DFT results

r²SCAN run on ordered K1.5Na1.5H2F (Cm) finished: formation energy = -1.12 eV/atom
r2SCAN+rVV10 run on GeSb2Te4 (R3m), (0001) plane strained biaxially by -1% finished: ΔE vs. the undeformed cell = 1.669 meV/atom, avg. in-plane stress (+ = tension) = -0.856 GPa
r²SCAN run on Ir3In2Al (P4/mmm), (001) plane strained biaxially by +2.4% finished: cell parameter a = 3.090 Å, unit cell dimension c = 10.03 Å, density ρ = 14.45 g cm⁻³, mean NN distance = 2.712 Å, shortest center-to-vertex distance in the Al coordination polyhedron = 2.624 Å, d_max from Al to its first coordination shell = 2.624 Å
GGA-PBEsol run on ordered Zn0.25Cd0.75S0.25Te0.75 (R3m) finished: single-crystal elastic constant C33 = 80.58 GPa, single-crystal elastic constant C44 = 14.17 GPa, Poisson's ratio (Voigt–Reuss–Hill average) = 0.340, longitudinal wave velocity of the polycrystalline aggregate = 3.486 km s⁻¹, transverse wave speed c_T in a polycrystalline solid = 1.717 km s⁻¹, Θ_D (elastic) = 184.5 K
HSE run on NiCoS2 (R-3m) (remark: without LO-TO splitting) finished: maximum zone-center phonon frequency (no LO-TO splitting) = 462 cm⁻¹
r²SCAN run on ordered Cs1.5Rb0.5CuP (Pm) finished: cell parameter a = 6.314 Å, unit-cell parameter b = 6.239 Å, unit cell dimension c = 7.013 Å, density ρ = 4.342 g cm⁻³, mean NN distance = 2.893 Å, β angle of the conventional unit cell = 111.2 °
LAK run on CdZn2SeTe2 (I-4m2) finished: harmonic mean of the directional hole effective masses = 0.262 m0
DSH run on HfZrSnS6 (R3) finished: theoretical VBM–CBM gap = 1.55 eV
optPBE-vdW run on ordered Cd0.25Zn0.75Se0.75Te0.25 (P3m1) finished: single-crystal elastic constant C44 = 15.44 GPa, Poisson's ratio (Voigt–Reuss–Hill average) = 0.325, longitudinal wave velocity of the polycrystalline aggregate = 3.707 km s⁻¹, transverse wave speed c_T in a polycrystalline solid = 1.889 km s⁻¹, Θ_D (elastic) = 210.3 K
GGA-PBEsol run on Cu2InBTe3Se (P1) (remark: doubtful) finished: average high-frequency dielectric constant = 13.15, directionally averaged long-wavelength refractive index = 3.626
GGA-PBEsol run on SrPbCu2As2 (P-3m1), lattice fixed to that of SrBaCu2As2 finished: density of states within about 0.2 eV of the Fermi energy = 0.243 states/eV per atom
GGA-PBEsol run on Sr2CaAl (P4/mmm) finished: formation energy = -0.05 eV/atom